Calculated properties

gaseous InEt2, name: diethylindium by G0W0@ωB97X-D3(BJ)//ωB97X-D3(BJ) (remark: not checked against measurements) => binding energy of occupied level 13 (counted from the highest, with levels of like energy grouped) 23.7 eV, binding energy of occupied level 14 (counted from the highest, with levels of like energy grouped) 23.8 eV, binding energy of occupied level 15 (counted from the highest, with levels of like energy grouped) 24.0 eV
gaseous aniline by G0W0@ωB97X-D3(BJ)//ωB97X-D3(BJ) => binding energy of occupied level 13 (counted from the highest, with levels of like energy grouped) 19.7 eV
gaseous HfCl3(OCH2CF3), name: trichloro(2,2,2-trifluoroethoxo)hafnium by G0W0@ωB97X-D3(BJ)//ωB97X-D3(BJ) (remark: not checked against measurements) => binding energy of occupied level 13 (counted from the highest, with levels of like energy grouped) 17.4 eV, binding energy of occupied level 14 (counted from the highest, with levels of like energy grouped) 17.5 eV, binding energy of occupied level 15 (counted from the highest, with levels of like energy grouped) 19.7 eV, binding energy of occupied level 16 (counted from the highest, with levels of like energy grouped) 20.7 eV, binding energy of occupied level 17 (counted from the highest, with levels of like energy grouped) 22.9 eV, binding energy of occupied level 18 (counted from the highest, with levels of like energy grouped) 24.8 eV
gaseous RhH(chd), name: (1,3-cyclohexadiene)hydridorhodium by G0W0@ωB97X-D3(BJ)//ωB97X-D3(BJ) (remark: not checked against measurements) => binding energy of occupied level 13 (counted from the highest, with levels of like energy grouped) 16.7 eV, binding energy of occupied level 14 (counted from the highest, with levels of like energy grouped) 17.4 eV, binding energy of occupied level 15 (counted from the highest, with levels of like energy grouped) 19.7 eV, binding energy of occupied level 16 (counted from the highest, with levels of like energy grouped) 20.3 eV, binding energy of occupied level 17 (counted from the highest, with levels of like energy grouped) 23.8 eV, binding energy of occupied level 18 (counted from the highest, with levels of like energy grouped) 26.4 eV
gaseous InMe(OAc), name: (acetato)(methyl)indium by G0W0@ωB97X-D3(BJ)//ωB97X-D3(BJ) (remark: not checked against measurements) => binding energy of occupied level 13 (counted from the highest, with levels of like energy grouped) 18.2 eV, binding energy of occupied level 14 (counted from the highest, with levels of like energy grouped) 21.9 eV, binding energy of occupied level 15 (counted from the highest, with levels of like energy grouped) 24.1 eV, binding energy of occupied level 16 (counted from the highest, with levels of like energy grouped) 24.3 eV, binding energy of occupied level 17 (counted from the highest, with levels of like energy grouped) 24.3 eV, binding energy of occupied level 18 (counted from the highest, with levels of like energy grouped) 24.4 eV
gaseous Zn(OAc), name: (acetato)zinc by G0W0@ωB97X-D3(BJ)//ωB97X-D3(BJ) (remark: not checked against measurements) => binding energy of occupied level 13 (counted from the highest, with levels of like energy grouped) 17.5 eV, binding energy of occupied level 14 (counted from the highest, with levels of like energy grouped) 17.6 eV, binding energy of occupied level 15 (counted from the highest, with levels of like energy grouped) 18.4 eV, binding energy of occupied level 16 (counted from the highest, with levels of like energy grouped) 24.2 eV, binding energy of occupied level 17 (counted from the highest, with levels of like energy grouped) 30.1 eV, binding energy of occupied level 18 (counted from the highest, with levels of like energy grouped) 33.1 eV
gaseous MnOF, name: fluorooxomanganese by G0W0@ωB97X-D3(BJ)//ωB97X-D3(BJ) (remark: not checked against measurements; spin-contaminated) => binding energy of occupied level 13 (counted from the highest, with levels of like energy grouped) 15.3 eV, binding energy of occupied level 14 (counted from the highest, with levels of like energy grouped) 15.8 eV, binding energy of occupied level 15 (counted from the highest, with levels of like energy grouped) 27.9 eV, binding energy of occupied level 16 (counted from the highest, with levels of like energy grouped) 29.6 eV, binding energy of occupied level 17 (counted from the highest, with levels of like energy grouped) 35.1 eV
gaseous Ni(CO)3(CNMe), name: tricarbonyl(methyl isocyanide)nickel by G0W0@ωB97X-D3(BJ)//ωB97X-D3(BJ) (remark: not checked against measurements) => binding energy of occupied level 13 (counted from the highest, with levels of like energy grouped) 30.2 eV, binding energy of occupied level 14 (counted from the highest, with levels of like energy grouped) 34.4 eV
gaseous ReOCl, name: chlorooxorhenium by G0W0@ωB97X-D3(BJ)//ωB97X-D3(BJ) (remark: not checked against measurements) => binding energy of occupied level 13 (counted from the highest, with levels of like energy grouped) 25.4 eV, binding energy of occupied level 14 (counted from the highest, with levels of like energy grouped) 29.4 eV
gaseous AlH(SiMe3), name: hydrido(trimethylsilyl)aluminium by G0W0@ωB97X-D3(BJ)//ωB97X-D3(BJ) (remark: not checked against measurements) => binding energy of occupied level 13 (counted from the highest, with levels of like energy grouped) 22.9 eV